DFT results

N2 adsorbed on the (100) face of CoSi terminated by both cobalt and silicon and already bearing 15.4 silicon adatoms per square nanometer, 1.17 nm² cell / rev-vdW-DF2 / N-N bond length within the adsorbate 1.10 Å
N2 adsorbed on Si-terminated tetragonal WSi2(112) / rev-vdW-DF2 / N-N bond length within the adsorbate 1.10 Å
N2* on Cu(111) / rev-vdW-DF2 / N-N bond length within the adsorbate 1.10 Å